r²SCAN+rVV10 run on rubidium tetrachlorocuprate(II) (space group Cmce) finished: root-mean-square displacement of chlorine atoms along a at 298 K = 0.146 angstrom, √⟨u_b²⟩ of Cl at 298 K = 0.155 angstrom, rms thermal displacement of Cl atoms parallel to c at 298 K = 0.155 angstrom